When RbK2SmV2O8 [P-3m1] is calculated with DFT (r2SCAN), the formation energy is -2.78 eV/atom. We ran hybrid DFT (HSE06) on In7AlSb8 [F-43m] and found that its volume is 34.2 Å³/atom. When defect chalcopyrite CdAl2Te4 [I-4] is calculated with DFT (r2SCAN), the bulk modulus is 30 GPa. When a (100)-oriented ZrTi2N surface [Cmmm] is calculated with DFT (r2SCAN), the adsorption energy of F by r2SCAN is -2.965 eV. When Zr6NiGa2 [P-62m] is calculated with DFT (r2SCAN), the formation energy is -0.44 eV/atom. When a Na interstitial defect in W(N3)6 (tungsten hexaazide) [P-3] is calculated with the study of a defect (r2SCAN+rVV10, against HSE06's band edges), the defect's formation energy in mid-gap, under the growth that favours it is -2.48 eV and the interstitial's formation energy in mid-gap, from its element is -3.44 eV. We ran hybrid DFT (HSE06) on NaGaP [C2/m] and found that its calculated band gap is 1.10 eV. When Ca2CdO3 [Cmcm] is calculated with hybrid DFT (HSE06), the calculated least direct gap is 3.60 eV, the calculated band gap with spin-orbit coupling is 3.07 eV, the density is 4.16 g/cm³ and the energy above competing phases is 58 meV/atom. We ran DFT (r2SCAN) on Co3Ga [P63/mmc] and found that its density is 8.99 g/cm³, its energy above competing phases is 82 meV/atom, its cohesive energy is 4.27 eV/atom and its states at Fermi level is 1.18 per eV per atom. When the (110) surface of zinc-blende CoO [F-43m] is calculated with DFT (r2SCAN), the surface energy is 1.10 J/m2. We ran DFT (r2SCAN) on a Co interstitial defect in Hf3ZrN4 [P63/mmc] and found that its binding energy of one added Co atom is -5.87 eV, its volume that one added Co atom takes up is 16.9 Å³ and its change of the cell's net moment with one Co atom added is 0.00 μB. We ran DFT (r2SCAN) on Sn7Ge16WO48 [C2] and found that its shear modulus is 48 GPa and its Young's modulus is 119 GPa. We ran r2SCAN+rVV10 on a (0001)-oriented CsMo3Cl7 surface [P-31c] and found that its surface energy is 0.22 J/m2. We ran r2SCAN+rVV10 on a (11-2)-oriented KAg2Te2 surface [P21/m] and found that its surface energy is 0.41 J/m2. We ran r2SCAN+rVV10 on the (0001) surface of Nb3TeI3Cl4 [P3m1] (remark: from the mean of two unlike faces) and found that its semilocal electron affinity is 4.54 eV and its semilocal ionisation energy is 5.48 eV. When Ba3NbO6 [P1] is calculated with DFT (r2SCAN), the formation energy is -2.86 eV/atom. When Co7IrPd24 [Pm-3m] is calculated with DFT (r2SCAN), the shear modulus is 69 GPa and the Young's modulus is 185 GPa. We ran DFT (r2SCAN) on AgAl5 [P-3m1] and found that its formation energy is 0.00 eV/atom. We ran DFT (r2SCAN) on VNiB [Cmcm] and found that its volume is 9.5 Å³/atom. When a neutral Cd vacancy in CuCdAlTe3 [Cm] is calculated with r2SCAN+rVV10, the change of the net moment by a vacancy is 0.00 μB. When Tm3PtAg2 [P-3m1] is calculated with r2SCAN+rVV10, the volume is 21.1 Å³/atom. When Hf2V2C3 [C2/m] is calculated with DFT (r2SCAN), the elongation of the equilibrium shape is 1.06, the flatness of the equilibrium shape is 1.03, the share of the equilibrium shape on its main form of face is 64 %, the mean surface energy of the equilibrium shape is 2.23 J/m², the formation energy of a 5 nm particle is -0.599 eV per atom and the sphericity of the equilibrium shape is 0.84. We ran DFT (r2SCAN) on a (211)-oriented Cr2Ir surface [Fd-3m] (no spin) and found that its work function is 4.32 eV. We ran DFT (PBEsol) on NiRhSb6 [C2/m] and found that its shear modulus is 45 GPa and its Young's modulus is 115 GPa.